Calculated properties

formula	symmetry	case	theory	mean in-plane tensile surface stress [N/m]
orthorhombic YFe6Ga6(011) surface	Immm, orthorhombic	outermost layer a half-occupied layer of Fe, subsurface 2 Ga	DFT-r2SCAN	1.1
rhombohedral Pd3Se2(01-12) surface	R32, rhombohedral	outermost layer a half-occupied layer of Se, subsurface Pd	DFT-r2SCAN	0.4
cubic YPtSb(100) surface	F-43m, cubic	outermost layer a half-occupied layer of Pt, subsurface YSb	DFT-r2SCAN	0.2
tetragonal Nb5Te4(310) surface	I4/m, tetragonal	outermost layer Te, subsurface Nb, Te and Nb	DFT-r2SCAN	0.4
trigonal Zr10Ga6N(10-10) surface	P-31m, trigonal	outermost layer 2 Ga, subsurface 2 Zr	DFT-r2SCAN	2.5
rhombohedral Y6SbO12(14-50) surface	R-3, rhombohedral	outermost layer 2 O, subsurface Y6SbO8	DFT-r2SCAN	1.1
orthorhombic SeO2(011) surface	P212121, orthorhombic	outermost layer O, subsurface Se, O and O	r2SCAN+rVV10	-0.2
monoclinic La6PS5(131) surface	C2/m, monoclinic	outermost layer La6PS5, subsurface La6PS5	r2SCAN+rVV10	1.2
monoclinic Bi2S3(100) surface	C2/m, monoclinic	outermost layer S, subsurface S and Bi	r2SCAN+rVV10	0.4
hexagonal YAuSi(10-10) surface	P63/mmc, hexagonal	outermost layer a half-occupied layer of Y, subsurface AuSi	DFT-r2SCAN	-0.7
Pd5AlSi	P4/mmm	(101) surface, ending in half a plane of Pd over Pd and Pd	DFT-r2SCAN	1.8
Y5Sb3	P63/mcm	(10-10) surface, ending in Sb over Y	r2SCAN+rVV10	1.3
monoclinic Ba2VSe4(001) surface	P21/m, monoclinic	outermost layer Ba, subsurface Se	r2SCAN+rVV10	0.5
monoclinic SrCa4Se5(31-2) surface	C2/m, monoclinic	outermost layer SrCa4Se5, subsurface SrCa4Se5	r2SCAN+rVV10	0.9
tetragonal Mn2As(101) surface	P4/nmm, tetragonal	outermost layer As, subsurface Mn	DFT-r2SCAN	1.4
Zr3Pd4Bi2Sb2	I-42m	(001) surface, ending in half a plane of ZrBi2 over 2 Pd	DFT-r2SCAN	0.9